First-principles data

Task: estimate the PBE+U result for MnZn2VF10 in P21/c.
Answer: formation energy -2.8 eV/atom